DFT results

tetragonal Mn2FeB2 (#127), (101) slab, 9.0 Å film by HSE06 => calculated E_gap 0.0 eV
rhombohedral Rh2AgSn4 (#166) by LDA => D(E) averaged from about 0.2 eV below to about 0.2 eV above EF 0.434 states/eV per atom